harmonic transition-state theory on rev-vdW-DF2 gives SiH3N(CH3)2* → N(CH3)2* + SiH3* on Si/NbSi2(10-12) (Si-terminated substrate, 13.7 added Si/nm²) (1.53 nm² cell) (remark: this method missed its lab check on clean surfaces' barriers; the surface itself rearranges; the layer rearranges into a higher form than its reference, and a lower one may exist; the layer has a lower arrangement that the search missed) a log10 of the reverse rate coefficient in s⁻¹ per surface site at 300 °C, for unit coverages of the reacting species of 1.2.